Computed values

According to PBE0-D3(BJ)//ωB97X-D3(BJ), gaseous TaOF (name: fluorooxotantalum) (remark: not checked against measurements; lacks the spin-orbit correction) has an anion vertical detachment energy of 1.67 eV. According to HSE06 ΔSCF on r2SCAN+rVV10 geometries, an O atom (in C4H12HfO4; bonded to C and Hf, and to Si of the surface) of reacted Hf(OMe)4 (turned into C4H12FHfO4 (with F from the slab, on Si)) on β-Si3N4(0001) with 6.0 F and 6.0 NH per nm² (0.67 nm⁻² coverage) (remark: not checked against measurements; other products may be lower) has a core-level O 1s binding-energy shift (relative to O bonded to C and Hf in gaseous Hf(OMe)4) of 1.39 eV. At the HSE06 on r2SCAN geometries level, the SSSF (4,2) on (0001) in silicon carbide in P6_3mc, No. 186 (6H, Zhdanov symbol counted toward the Si-face, out-of-plane strain ε⊥ = +3% (tensile), enthalpy at the corresponding fixed stress) shows a step in an electron's potential energy across the fault (going towards the cation face) of 0.000 eV. According to RPBE ΔSCF on r2SCAN+rVV10 geometries, a surface W atom (bonded to 10 W, and to O and C of the adsorbate; 0.1 Å above the adsorbate-free surface's top heavy atom) beside intact adsorbed CO on clean (110) surface of tungsten (0.88 nm⁻² coverage) (remark: its lab check passed, but had no case like this) has a core-level W 4f7/2 binding energy (from the Fermi level, calibrated to one measured line) of 31.40 eV and a core-level W 4f7/2 binding-energy shift (relative to the substrate's own line) of 0.01 eV.